Q: What does r²SCAN give for BaPd2Sb2 (space group No. 139)?
A: The ρ_calc is 7.89 g/cm3, the energy relative to competing phases is 8 meV per atom, the cohesive energy per atom is 3.92 eV per atom and the Fermi-level density of states is 0.39 per eV per atom.

Task: estimate the rev-vdW-DF2 result for Bi3Se4 (space group R-3m).
Answer: ρ_calc 7.68 g/cm3, energy relative to competing phases 52 meV per atom and Fermi-level density of states 0.37 per eV per atom

Task: estimate the r2SCANh result for Cd7Si8BiAs4P12 (space group P1).
Answer: ρ_calc 4.44 g/cm3 and energy relative to competing phases 69 meV per atom

Task: estimate the r²SCAN result for chalcopyrite LiInTe2 (space group I-42d).
Answer: ρ_calc 4.63 g/cm3, energy relative to competing phases -41 meV per atom and cohesive energy per atom 2.91 eV per atom
When it is measured, the density is 4.87 g/cm³ (tetragonal).

Task: estimate the r²SCAN result for La3Rh7Pd2 (space group No. 166).
Answer: ρ_calc 10.24 g/cm3, energy relative to competing phases 13 meV per atom, cohesive energy per atom 5.44 eV per atom and Fermi-level density of states 0.78 per eV per atom

Task: estimate the r²SCAN result for SrNi3 (space group No. 194).
Answer: ρ_calc 6.05 g/cm3, energy relative to competing phases 25 meV per atom, cohesive energy per atom 3.93 eV per atom and Fermi-level density of states 0.93 per eV per atom

Task: estimate the r²SCAN result for Ac7Rh5 (space group No. 12).
Answer: ρ_calc 9.45 g/cm3, energy relative to competing phases 11 meV per atom, cohesive energy per atom 4.99 eV per atom and Fermi-level density of states 0.52 per eV per atom

Task: estimate the r2SCAN+rVV10 result for Cu2MoBr6 (space group No. 12).
Answer: ρ_calc 5.21 g/cm3, energy relative to competing phases 22 meV per atom, cohesive energy per atom 3.12 eV per atom and Fermi-level density of states 0.54 per eV per atom

Q: What does r2SCAN+rVV10 give for ZnGaSnBi3 (space group No. 44)?
A: The ρ_calc is 7.31 g/cm3, the energy relative to competing phases is 76 meV per atom, the cohesive energy per atom is 2.56 eV per atom and the Fermi-level density of states is 0.09 per eV per atom.

Task: estimate the r2SCAN+rVV10 result for Ca5Si2N6 (space group No. 15).
Answer: ρ_calc 3.10 g/cm3, energy relative to competing phases -29 meV per atom and cohesive energy per atom 5.21 eV per atom

Q: What does r2SCAN+rVV10 give for Cu2SnBr6 (space group No. 148)?
A: The ρ_calc is 5.01 g/cm3, the energy relative to competing phases is 13 meV per atom and the cohesive energy per atom is 2.86 eV per atom.

Task: estimate the r2SCAN+rVV10 result for MgZn4Se5 (space group No. 156).
Answer: ρ_calc 4.88 g/cm3, energy relative to competing phases 17 meV per atom and cohesive energy per atom 3.13 eV per atom